- OH-terminated amorphous SiO2 (4.1 OH nm⁻²), reaction Mo(CO)6 → Mo(CO)5* + CO at a full inhibitor layer of butyltrihydroxysilane (bound by Si(nBu)(OH)3 + H* → SiC4H11O2* + H2O; 2.8 per nm²), less one molecule per cell,, slab cell with a surface area of 1.45 nm²: ωB97M-V//r2SCAN+rVV10 (remark: not checked against measurements; an unconfirmed saddle; one patch of a glass that a learned potential made; the slab has a lower form) TS energy relative to separated reactants 0.47 eV, transition-state energy relative to the adsorbed state 1.33 eV, TS energy on the inhibited surface relative to that on the uninhibited surface, each at its best site 0.25 eV